{"compound": "diamond-cubic Ge", "space_group": "Fd-3m", "system": "Au on Ge's site, at the measured lattice, charge 0, spin 1/2, about Cs symmetry, nucleus: Ge with 4 Ge at 2.45 Å, 4.0 Å from the atom with the most spin, mean of 2 alike", "method": "HSE06", "remark": "sensitive to the k-mesh; rough, as it's sensitive to the k-mesh; the isotropic part lacks core polarization", "germanium-73 hyperfine tensor eigenvalue closest to zero [MHz]": -4.29, "intermediate-magnitude principal value of the ⁷³Ge hyperfine tensor [MHz]": -4.53, "⁷³Ge principal hyperfine coupling constant (largest in magnitude) [MHz]": -11.0}